| Formula | Symmetry | Method | Result |
|---|---|---|---|
| CaZn2Sn2 | P4/nmm | r2SCAN | principal component of the electric field gradient at the calcium site 0.95 ×10²¹ V/m²; η$_{Q}$(Ca) 0.00; abs(C$_{Q}$) for Ca 0.937 MHz; highest Ca NQR frequency 0.201 MHz |
| monoclinic C$_{8}$H$_{7}$KO$_{2}$S | P2$_{1}$/c | r2SCAN+rVV10 | m$_{e}$* (16° from [100]) 14 m_e; b-axis electron effective mass 19 m_e; electron effective mass in a direction tilted 16 degrees from the perpendicular to the ab plane 30 m_e |
| rhombohedral Ta$_{2}$NiAl$_{3}$ | R$\bar{3}$m | r2SCAN | density of states at the Fermi level 0.47 per eV per atom |
| tetragonal Au$_{2}$CdAt$_{4}$ | I$\bar{4}$2m | r2SCAN+rVV10 | energy above the hull (EAH) 151 meV per atom; density 8.40 g/cm³; ΔH$_{f}$ (incl. SOC) 0.018 eV/atom; Fermi-level DOS including spin-orbit effects 0.01 per eV per atom |
| Rb2Yb2SbP | P4mm | r2SCAN+rVV10 shifted to the HSE06 gap | ordinary refractive index at 589 nm 3.15; c-axis refractive index at 589 nm 2.86 |
| tetragonal Ca$_{2}$PdH$_{6}$ | I4/mmm | r2SCAN | compression modulus 67 GPa |
| CsLa(SO4)2 | P-3 | r2SCAN | in-plane (ab) hole effective mass 5.9 m_e; m$_{h}$* along c 5.5 m_e |
| Y2AgAu3 | P-3m1 | r2SCAN | imaginary part of the interband dielectric function at 3 eV 5.9; imaginary part of the interband dielectric function at 5 eV 6.2 |